First-principles data

compound & system & functional & remark & shortest C–H bond [Å] & largest bond length d(C–H) [Å] & C–In bond length [Å] & vertical distance above the highest heavy atom of the adsorbate-free surface [Å] \\
\hline
clean TiN(100) surface & C atom (in C2H6In; bonded to 3 H and In; one of 2 alike) of the adsorbed product of the step InMe3 → InMe2* + Me*, adsorbed at an areal density of 0.86/nm² & r2SCAN+rVV10 & the product may have lower forms & 1.09 & 1.10 & 2.25 & 2.9 \\